Calculated properties

1. thermal ALD of HfSi on Si-terminated HfSi(210) (axes b < c < a) from HfCpCl3, then Si2Cl6, then H2, doses: 10 Pa for 2 s then 100 Pa for 10 s then 100 Pa for 10 s, with 5 s purges: a mean-field microkinetic model on RPBE//rev-vdW-DF2 (worse than guessing on published processes) (remark: this model missed its lab check; the model has no sink for the precursor's carbon, so any that stays limits growth; some by-products' volatility is assumed; no growth of HfSi; that may be false, as this functional puts deposition too far uphill) net per-cycle Hf growth at 400 °C 0.00 atoms/nm², net per-cycle Si growth at 400 °C 0.00 atoms/nm²
2. tetragonal (P4mm) KNbO3(001) sandwiched between short-circuited Fe(001) electrodes, film: 17 cation layers, termination: NbO2, electrodes: Fe (bcc) strained to the film, model: abrupt single-domain: RPBE on r2SCAN+rVV10 geometries (remark: not checked against measurements; sensitive to the k-mesh; carriers spilled into the film in r2SCAN+rVV10, so barriers and fields reflect a pinned band edge, not the interface) electric field across the film thickness (negative when opposing the polarisation) -2.1 MV/cm
3. Cl on O's site in amorphous InGaZnO4 of low density (4.75 g/cm³), at an O site originally bonded to Ga at 1.83 Å, Zn at 2.00 Å, In at 2.06 Å: HISS (remark: a learned potential made the glass; not checked against measurements; one site in one model) Fermi level, counted upwards from the conduction band minimum, at which the ion takes two electrons and parts into a neutral O vacancy and a distant ion (charge +1) -0.17 eV
4. single Pt adatom on Au(111) with both in-plane lattice constants reduced by 1.5%: transition-state theory on RPBE with r2SCAN+rVV10's prefactor (remark: not checked against measurements) adatom hop rate per path along the easy diffusion direction at 25 °C 3.6e+10 s⁻¹, adatom hop rate per path along the easy diffusion direction at 100 °C 8.1e+10 s⁻¹
5. unmodified NiAl (110) surface, ordered monolayer of the phosphonic acid C12H24F3O3P (R-PO(OH)2 → RPO3H* + ½ H2, R = 12,12,12-trifluorododecyl), coverage 3.46 molecules nm⁻², 2 per surface cell: rev-vdW-DF2 (remark: not checked against measurements) average reaction energy per adsorbate (uncoated surface and gas as reference, negative = favourable) -3.23 eV, energy change per unit area on reaction of the gas with the uncoated surface (negative if energy is released) -11.2 eV/nm², substrate work function before coating 4.92 eV
6. a-In–Ga–Zn–O with cation ratio In:Ga:Zn = 5:1:6, O atom (bonded to 2 In and 1 Zn at 1.97 to 2.06 Å), quenched sample no. 7, free of defects: HSE06 on r2SCAN geometries (remark: such values missed their lab check; a learned potential made the glass) ¹⁷O NMR quadrupolar coupling parameter C_Q 6.61 MHz
7. Ni in place of one Mo atom 3.0 Å below the Mo(100) surface: RPBE on rescaled rev-vdW-DF2 geometries (remark: the same calculation in rev-vdW-DF2 missed its lab check on pure metals) substitutional formation energy referenced to ferromagnetic solid Ni and to solid Mo 0.86 eV
8. polar orthorhombic (Pca21) HfO2 with Ag on 6.25% of the cation sites and compensating vacancies on 4.69% of the O sites, stress-free, one quasi-random Hf30Ag2O61 cell: r2SCAN+rVV10 effective CN of Ag 4.4, average length of bonds to Ag 2.360 Å, effective CN of Hf 6.5, average length of bonds to Hf 2.120 Å, effective CN of O 3.3, average length of bonds to O 2.122 Å
9. clean AlN(10-10) slab, C atom (bonded to 3 H and C; one of 2 alike) of intact adsorbed Ru(EtCp)2, surface concentration Γ = 0.59 nm⁻²: r2SCAN ΔSCF on r2SCAN+rVV10 geometries (remark: not checked against measurements; partly dissociated, with a bond stretched by over 18%) core-level C 1s binding-energy shift (relative to C bonded to 3 H and C in gaseous Ru(EtCp)2) 0.03 eV, initial-state part of the C 1s shift (relative to C bonded to 3 H and C in gaseous Ru(EtCp)2) 0.72 eV, final-state (screening) part of the C 1s shift (relative to C bonded to 3 H and C in gaseous Ru(EtCp)2) -0.69 eV
10. electron attachment to isolated Mg(OH)(Me-amd) followed by cleavage to neutral Mg(OH) and the Me-amd⁻ anion, Me-amd: N,N'-dimethylacetamidinato: r2SCAN-D4//ωB97X-D3(BJ) (remark: not checked against measurements) 0 K thermochemical limit for the reaction 2.51 eV
11. a-GaZnO (Ga:Zn = 1:1), O atom (bonded to 2 Ga and 1 Zn; 2.88 Å from the defect) at an O vacancy holding one H (charge +1; as H on metal; the missing O was bonded to 1 Ga and 3 Zn; nearest metals Zn at 1.7 Å, Zn at 2.0 Å, Ga at 2.1 Å, Zn at 2.9 Å and Ga at 3.4 Å): r2SCAN meta-GGA (remark: such values missed their lab check; a learned potential made the glass) ¹⁷O NMR quadrupolar coupling parameter C_Q 5.35 MHz, quadrupolar asymmetry 0.40
12. GaN(0001) at an Cl coverage of 3/4 relative to the outermost Ga atoms, one impact of a neutral 5 eV H atom, normal incidence, aim point 0.1 Å from the highest-lying Ga, line–atom distances 1.78 Å (Cl, 1.8 Å above top) and 1.85 Å (Cl, 1.8 Å above top), 0 K slab: r2SCAN molecular dynamics (remark: one trajectory, not a mean) H projectile depth at deepest penetration (from the topmost host atom, positive downward) -1.04 Å, closest approach d_min of the incident particle to any Cl atom 1.80 Å, closest approach d_min of the incident particle to any Ga atom 1.05 Å, closest approach d_min of the incident particle to any N atom 2.46 Å, largest kinetic energy acquired by a recoiling N atom of the target 0.01 eV, largest kinetic energy acquired by a recoiling Ga atom of the target 0.30 eV
13. a free-standing (211) film of 5 cation layers cut from antipolar orthorhombic (Pbca) HfO2, indexed on a 10.0 × 5.2 × 5.0 Å cell, with 4 × (O replaced by NH) on each face per 89 Å² cell: r2SCAN+rVV10 (remark: not checked against measurements) layer-averaged bond length for cation layer 1 (layer 1 outermost, both faces averaged) 2.130 Å, layer-averaged bond length for cation layer 2 (layer 1 outermost, both faces averaged) 2.132 Å, layer-averaged bond length for cation layer 3 (layer 1 outermost, both faces averaged) 2.132 Å
14. self-supporting (100)-cut sheet of tetragonal anatase (I41/amd) TiO2 made up of 8 layers of cations, cell: 2×1, cell area: 72 Å², NH3 uptake: 4 per face per cell: r2SCAN+rVV10 (remark: not checked against measurements; sensitive to the arrangement of H) absolute difference in E_vac between the top and bottom surfaces 0.00 eV, change in ionization potential relative to the bare film (from the bulk VBM, averaged over both surfaces) -2.54 eV
15. (110)-oriented silicon with hydrogen surface termination outside the reaction site, band of the rock of GeH3 bonded to Ge (2 modes per cell) at the reacting site after the step Ge2H6(g) → GeH3* + GeH3* (at two bonded surface atoms (bare Si and bare Ge)), lateral cell size 1.3 nm²: DFT (PBEsol) (remark: not checked against measurements; the product may have lower forms; rough, from few k-points) sum of the two in-plane components of the infrared intensity per cell 0.4 km/mol
16. gas-phase protolysis Sc(acac)3 + CH3OH → Sc(CH3O)(acac)2 + Hacac, Hacac: acetylacetone (enol), acac: acetylacetonate: collision-limit rate theory on PBE0-D3(BJ)//ωB97X-D3(BJ) (remark: the same calculation in ωB97M-V missed its lab check on rates; no saddle was found, and the real rate may be far lower) log10 of the upper-bound bimolecular rate constant in cm³/(molecule·s) at 100 °C (high-pressure limit) -17.2, log10 of the upper-bound bimolecular rate constant in cm³/(molecule·s) at 200 °C (high-pressure limit) -15.2, log10 of the upper-bound bimolecular rate constant in cm³/(molecule·s) at 300 °C (high-pressure limit) -13.9, log10 of the upper-bound bimolecular rate constant in cm³/(molecule·s) at 400 °C (high-pressure limit) -13.0
17. 16-formula-unit anatase TiO2 cell containing 1 Nd_Ti and 1 F_O, lowest-energy configuration found, zero stress, space group P1, axes of the ideal anatase cell with a ≤ b: DFT-LDA (remark: the same calculation in r2SCAN+rVV10 missed its lab check; the cell is polar, so this may be a frozen ferroelectric's response) ω_soft (E ∥ a) 260 1/cm, soft phonon frequency for polarization along b 85 1/cm, soft-mode frequency ω_s in the c direction 321 1/cm, proportion of the ionic dielectric response along a arising from the soft phonon 0.43, fractional soft-mode contribution to ε_ion along b 0.15, fractional soft-mode contribution to ε_ion along c 0.17
18. β-Si3N4(0001) surface with 6.0 Si-H and 6.0 NH groups per nm², etch step (*N)2(*NH)SiH + H2O(g) → (*N)(*NH)SiH(OH) + *NH (H2O breaking the Si-N back bond (to *N)), periodic slab with a lateral area of 1.50 nm²: HSE06-D3(BJ)//r2SCAN+rVV10 (remark: not checked against measurements) adsorption energy E_ads before reaction (negative = exothermic) -0.38 eV, product energy relative to the separated reactants 0.63 eV, reaction energy ΔE at the best site identified (product minus isolated reactants) -0.06 eV
19. HBr on unpassivated, bare Re(0001), molecular adsorbate, areal density 0.95 nm⁻²: r2SCAN+rVV10 (remark: this method missed its lab check; at best metastable, as a reacted form is lower in r2SCAN+rVV10) adsorption energy, negative when adsorption is favourable -0.52 eV
20. cubic RuSi (#221), vacancy-mediated migration of Sn, Si sublattice, paired with V_Si, rich limits at the elemental references or the onset of spontaneous vacancy formation, other compounds not considered: r2SCAN meta-GGA (remark: this method missed its lab check; diffusion in real samples may be far faster) Ru-rich activation energy for diffusion via equilibrium vacancies 2.38 eV, Si-rich activation energy for diffusion via equilibrium vacancies 2.65 eV
21. 5-layer stack of BN in Ab Bc Ca Bc Ab stacking, stacking order: bottom → top, anions: uppercase: optB86b-vdW (remark: not checked against measurements; this method probably binds layers somewhat too strongly) binding energy per interface between layers 25.52 meV Å⁻²
22. tetragonal SrTiO3, vanadium at the Ti position, charge 0, spin 1/2, about C1 symmetry, nucleus: O with 1 V at 1.93 Å, 1 Ti at 1.96 Å and 2 Sr at 2.67 to 2.73 Å, 1.93 Å from the atom with the most spin: DD-PBE0 on HSE06 geometries (remark: some of the distortion may be the host's own) ¹⁷O Fermi contact term 2.31 MHz, uniaxial hyperfine constant b of the oxygen-17 nucleus (A∥ = a + 2b) -5.08 MHz, ¹⁷O quadrupolar coupling constant C_Q -2.22 MHz, net spin within the atom's Voronoi cell 0.024 electrons
23. tetragonal NbAl3 (#139), Pd at the Nb position: r2SCAN meta-GGA (remark: not checked against measurements) Pd impurity formation energy, referenced to bulk Pd and bulk Nb 0.80 eV
24. intragranular diffusion of Ir in bulk Rh: RPBE (remark: the same calculation in r2SCAN missed its lab check) total activation energy for diffusion 3.79 eV